{"compound": "amorphous Ga2O3", "system": "Ga atom (bonded to 5 O; 3.74 Å from the defect) at an O vacancy (charge +2; the missing O was bonded to 3 Ga; nearest metals Ga at 2.2 Å, Ga at 2.5 Å, Ga at 2.5 Å, Ga at 3.0 Å and Ga at 3.6 Å)", "method": "r2SCAN", "remark": "not checked against measurements; a learned potential made the glass; without the cell's charged background, about 0.2 eV higher per unit of positive charge; with the core hole its sign may differ", "initial-state Ga 1s binding-energy shift (relative to its element's mean in the defect-free film) [eV]": -0.53, "initial-state Ga 1s binding-energy shift (relative to the same atom without the defect) [eV]": -0.19}
{"compound": "non-crystalline In-Ga oxide of metal composition In:Ga = 1:5", "system": "Ga atom (bonded to 4 O; 3.56 Å from the defect) at interstitial H (charge -1; as H on metal; nearest metals Ga at 1.9 Å, In at 1.9 Å, Ga at 3.0 Å, Ga at 3.2 Å and Ga at 3.5 Å)", "method": "r2SCAN", "remark": "not checked against measurements; a learned potential made the glass; usually not the lowest form at this charge; without the cell's charged background, about 0.2 eV higher per unit of positive charge; with the core hole its sign may differ", "initial-state Ga 1s binding-energy shift (relative to its element's mean in the defect-free film) [eV]": -0.15, "initial-state Ga 1s binding-energy shift (relative to the same atom without the defect) [eV]": 0.06}